Task: estimate the PBEsol on HSE06 geometries result for In on Ga's site next to Li on Ga's site in wurtzite GaN in P63mc (charge 0, spin 1, about C1 symmetry).
Answer: total spin population on the Ga atoms 0.00 electrons, total spin population on the In atoms 0.00 electrons, total spin population on the Li atoms 0.04 electrons and total spin population on the N atoms 1.95 electrons